Calculated properties

1. otherwise clean 1 ML Ge/Si(001)-(2×1), reaction SiH2Cl* → SiH2* + Cl* (decomposition of an adsorbed fragment; the group's Cl moves to a surface Ge atom that is three or more bonds from its site, and its Si atom bonds to a surface Ge atom that is two bonds from its site) at the two atoms of one dimer (Ge-SiH2Cl and Ge-Cl), in-plane supercell area 2.36 nm²: transition-state theory on RPBE//r²SCAN+rVV10 (remark: r2SCAN+rVV10 missed its lab check on barriers; a state with two lone dangling bonds may have a lower, spin-polarized form) decadic logarithm of the kinetic constant for passing over the barrier, k in s⁻¹, at 400 °C 4.0, decadic logarithm of the kinetic constant for passing over the barrier, k in s⁻¹, at 600 °C 5.8, decadic logarithm of the kinetic constant for passing over the barrier, k in s⁻¹, at 800 °C 6.9, decadic logarithm of the kinetic constant for passing over the barrier, k in s⁻¹, at 1000 °C 7.7